DFT results

r2SCAN+rVV10 run on Na₂SrBi₂O₅ in P1, triclinic finished: volume per atom = 15.7 Å3/atom
r²SCAN run on As₈P₈Te₄ in P1̄, triclinic finished: volume per atom = 28.4 Å3/atom